Computed values

At the HSE06 on r2SCAN geometries level, an In atom (neighbours O at 2.08, 2.13 and 2.26 Å; H at 1.69 Å; nearest metal Ga at 3.37 Å; 1.69 Å from the defect) at an O vacancy holding one H (charge -1; as H on metal; the missing O was bonded to 2 In and 1 Zn; nearest metals Zn at 1.7 Å, In at 1.7 Å, In at 2.3 Å, Zn at 3.2 Å and In at 3.3 Å) in InGaZnO₄ in a low-density amorphous state at 5.53 g/cm³ (remark: such values missed their lab check, which had only other elements; a learned potential made the glass; metals trap two of the electrons, and in HSE06 such forms are almost never as stable as charge +1) shows a ¹¹⁵In quadrupole coupling C_Q (eQV_zz/h) of -623 MHz and an asymmetry parameter η of the electric field gradient tensor of 0.54.